Calculated properties

Formula & Case & Theory & Remark & ⁷¹Ga quadrupole coupling constant (C_Q) [MHz] \\
\hline
amorphous InGaZnO4 of low density (4.75 g/cm³) & Ga atom (bonded to 4 O at 1.81 to 1.95 Å), defect-free, quenched sample 1 & HSE06 on r2SCAN geometries & such values missed their lab check; a learned potential made the glass & 25.6 \\